Simulation summary

formula, space group, functional, result, measured
mullite-type Al4Bi2O9, -, r²SCAN, density ρ 6.21 g/cm^3; ΔE vs. competing phases -27 meV per atom; E_coh per atom 5.63 eV per atom, density = 6.12 g/cm³
CuK3O3 (101) surface, P4_2/mnm, r2SCAN+U, surface formation energy 0.39 J m-2, -
ordered Ba0.5Ca0.5Hg2 (10-12) surface, P6/mmm, r²SCAN, surface formation energy 0.56 J m-2, -
ZrScLaBaO6, R3, HSE06, calculated E_gap 5.60 eV, -
AlFeGe, I4mm, r²SCAN, incompressibility 134 GPa, -
Sn6Cu6Pb3Sr3Ba6Sb2S32, R3, HSE06, net spin moment 0.00 μB/atom, -
TaNbNi6, P4/mmm, "r2SCAN, harmonic", "lowest Γ-point optical phonon frequency (r2SCAN, negative if imaginary) 123 cm⁻¹; highest optical phonon frequency at the Gamma point calculated with r2SCAN without LO/TO splitting 256 cm⁻¹; r2SCAN minimum phonon frequency ω_min over cell-doubling modes (< 0 if imaginary) 68 cm⁻¹; most negative vibrational frequency with the r2SCAN meta-GGA (0 if all frequencies are real) 0 cm⁻¹; maximum phonon frequency (r2SCAN) 267 cm⁻¹; ⟨ωph⟩ (r2SCAN) 190 cm⁻¹", -
Tl2BaSnTe4, Pnma, r2SCAN+rVV10, modulus of rigidity 8 GPa; tensile modulus 21 GPa, -
S12CO2, C2/m, HSE06+D3, cell volume per atom 23.8 Å3/atom, -
Al6MgCa3O13, R3m, "r2SCAN, Reuss's bound at 300 K", Reuss bulk modulus KR at room temperature (r2SCAN) 99.9 GPa, -
Cu5Te4, Amm2, r²SCAN, transport spin polarization (negative if minority spins dominate) 0.00 %; minimum plasma energy ħω_p over all directions 2.77 eV; max. eigenvalue of the ωp tensor 4.61 eV; ρ × λ 18.0 10⁻¹⁶ Ω m²; ρλ along the best axis 13.3 10⁻¹⁶ Ω m²; resistivity–mean free path product along the least favorable axis 34.1 10⁻¹⁶ Ω m², -
NdCa3O4, Pm-3m, r²SCAN, density ρ 4.73 g/cm^3; ΔE vs. competing phases 76 meV per atom; electronic DOS g(EF) 0.18 per eV per atom, -